DFT results

When zinc-blende AlN (+1.5% [111] uniaxial strain, lateral dimensions fixed) is calculated with r²SCAN, the E_strain is 3.256 meV per atom and the uniaxial stress σ (positive in tension) is 6.976 GPa.

When HfO₂ [No. 137] (+1% uniaxial deformation along [110]) is calculated with PET-OMat-S (machine-learned potential), the E_strain is 1.462 meV per atom and the uniaxial stress σ (positive in tension) is 4.185 GPa.